Computed values

crystal & system & functional & remark & FWHM at 0 K of the luminescence from electron capture by a centre of charge +2 [eV] \\
\hline
baddeleyite-type HfO$_2$ & P replacing O (P$_{\mathrm{O}}$), at the O site with 3 Hf neighbors (average distance 2.08 Å), spin moment 1 μB in the +2 charge state and 0 μB in the +1 charge state, with the +1 charge state in a metastable structure & r²SCAN & it has rearranged away from the named sites; one charge is never the lowest (negative U); such values missed their lab check & 0.49 \\